Computed values

crystal	space group	case	theory	remark	result
trigonal NTa2	P-31m	solute Pt atoms, chemical-potential range limited by precipitation of the pure elements or by vacancies forming spontaneously, without other compounds as competing phases	optB86b-vdW on r²SCAN geometries	not checked against measurements	equilibrium interstitial diffusion activation energy Q in the Ta-rich limit, measured from its lowest-energy site 4.80 eV; equilibrium interstitial diffusion activation energy Q in the N-rich limit, measured from its lowest-energy site 6.35 eV
cubic HfN	Fm-3m	solute Pd atoms, chemical-potential range limited by precipitation of the pure elements or by vacancies forming spontaneously, without other compounds as competing phases	PBEsol on r²SCAN geometries	not checked against measurements	equilibrium interstitial diffusion activation energy Q in the Hf-rich limit, measured from its lowest-energy site 6.81 eV; equilibrium interstitial diffusion activation energy Q in the N-rich limit, measured from its lowest-energy site 7.99 eV
tetragonal N5Ta4	I4/m	solute Fe atoms, chemical-potential range limited by precipitation of the pure elements or by vacancies forming spontaneously, without other compounds as competing phases	r²SCAN	not checked against measurements; this route is in doubt	equilibrium interstitial diffusion activation energy Q in the Ta-rich limit, measured from its lowest-energy site 5.50 eV; equilibrium interstitial diffusion activation energy Q in the N-rich limit, measured from its lowest-energy site 6.29 eV
hexagonal CW	P-6m2	solute Zn atoms, chemical-potential range limited by precipitation of the pure elements or by vacancies forming spontaneously, without other compounds as competing phases	RPBE on r²SCAN geometries	not checked against measurements	equilibrium interstitial diffusion activation energy Q in the W-rich limit, measured from its lowest-energy site 5.60 eV; equilibrium interstitial diffusion activation energy Q in the C-rich limit, measured from its lowest-energy site 6.01 eV
hexagonal B2Zr	P6/mmm	solute Si atoms, chemical-potential range limited by precipitation of the pure elements or by vacancies forming spontaneously, without other compounds as competing phases	RPBE on r²SCAN geometries	not checked against measurements; may not be converged with the cell's size; this route is in doubt	equilibrium interstitial diffusion activation energy Q in the Zr-rich limit, measured from its lowest-energy site 10.67 eV; equilibrium interstitial diffusion activation energy Q in the B-rich limit, measured from its lowest-energy site 9.17 eV
orthorhombic MoN	Pnma	solute Cr atoms, chemical-potential range limited by precipitation of the pure elements or by vacancies forming spontaneously, without other compounds as competing phases	r²SCAN	not checked against measurements; the perfect host can distort, which makes this less sure; this route is in doubt	equilibrium interstitial diffusion activation energy Q in the Mo-rich limit, measured from its lowest-energy site 8.22 eV; equilibrium interstitial diffusion activation energy Q in the N-rich limit, measured from its lowest-energy site 9.24 eV
hexagonal MoP	P-6m2	solute Sn atoms, chemical-potential range limited by precipitation of the pure elements or by vacancies forming spontaneously, without other compounds as competing phases	PBEsol on r²SCAN geometries	not checked against measurements	equilibrium interstitial diffusion activation energy Q in the Mo-rich limit, measured from its lowest-energy site 9.05 eV; equilibrium interstitial diffusion activation energy Q in the P-rich limit, measured from its lowest-energy site 7.53 eV
HfB2	P6/mmm	dissolved Nb, rich limits set by the pure elements or spontaneous vacancies, ignoring other compounds	RPBE on r²SCAN geometries	not checked against measurements; may not be converged with the cell's size; this route is in doubt	equilibrium interstitial diffusion activation energy Q in the Hf-rich limit, measured from its lowest-energy site 14.64 eV; equilibrium interstitial diffusion activation energy Q in the B-rich limit, measured from its lowest-energy site 17.57 eV
orthorhombic Si2Ti	Cmcm	solute Mo atoms, chemical-potential range limited by precipitation of the pure elements or by vacancies forming spontaneously, without other compounds as competing phases	optB86b-vdW on r²SCAN geometries	not checked against measurements	equilibrium interstitial diffusion activation energy Q in the Ti-rich limit, measured from its lowest-energy site 5.25 eV; equilibrium interstitial diffusion activation energy Q in the Si-rich limit, measured from its lowest-energy site 6.14 eV
Mo2C	Pbcn	dissolved Re, rich limits set by the pure elements or spontaneous vacancies, ignoring other compounds	RPBE on r²SCAN geometries	not checked against measurements	equilibrium interstitial diffusion activation energy Q in the Mo-rich limit, measured from its lowest-energy site 6.08 eV; equilibrium interstitial diffusion activation energy Q in the C-rich limit, measured from its lowest-energy site 6.36 eV
cubic CZr	Fm-3m	solute Cr atoms, chemical-potential range limited by precipitation of the pure elements or by vacancies forming spontaneously, without other compounds as competing phases	RPBE on r²SCAN geometries	not checked against measurements	equilibrium interstitial diffusion activation energy Q in the Zr-rich limit, measured from its lowest-energy site 4.76 eV; equilibrium interstitial diffusion activation energy Q in the C-rich limit, measured from its lowest-energy site 5.63 eV
hexagonal NbSi2	P6222	solute Ge atoms, chemical-potential range limited by precipitation of the pure elements or by vacancies forming spontaneously, without other compounds as competing phases	optB86b-vdW on r²SCAN geometries	not checked against measurements	equilibrium interstitial diffusion activation energy Q in the Nb-rich limit, measured from its lowest-energy site 4.82 eV; equilibrium interstitial diffusion activation energy Q in the Si-rich limit, measured from its lowest-energy site 4.02 eV